Computed values

At the B2GP-PLYP-D3(BJ)//ωB97X-D3(BJ) level, the dissociative attachment process e + HNO3 → H + NO3⁻ in the gas phase (parent molecule: nitric acid) (remark: not checked against measurements) shows a thermochemical threshold at 0 K of 0.32 eV.
According to r²SCAN+rVV10, La/Ta-codoped HfO2 in the antipolar Pbca phase, 6.25 cation% La and 6.25 cation% Ta (fully relaxed Hf28La2Ta2O64 supercell, one special quasi-random structure) has an effective coordination number of lanthanum of 6.9, a mean La bond length of 2.370 angstrom, an effective coordination number of hafnium of 6.8, a mean Hf bond length of 2.136 angstrom, an effective coordination number of tantalum of 6.8 and a mean Ta bond length of 2.053 angstrom.